First-principles data

Task: estimate the DFT-PBEsol result for a (10-10)-oriented wurtzite magnesia surface (8.6 Å thick film).
Answer: electron affinity 2.63 eV
In experiments on MgO (Fm-3m), the electron affinity is 1 eV.

Task: estimate the DFT-PBEsol result for a (0001)-oriented tellurium-I surface (11.9 Å thick film).
Answer: electron affinity 5.06 eV
Measurements on Te (P3121) find an electron affinity of 4.6 eV.

Q: What does DFT (LDA) give for a (001) thin film of titania (film thickness ~9 Å)?
A: The electron affinity is 4.27 eV.

Task: estimate the WC result for a (100) film of In2AlN3 (about 10 Å thick (on the ordered crystal's own axes)).
Answer: electron affinity 4.32 eV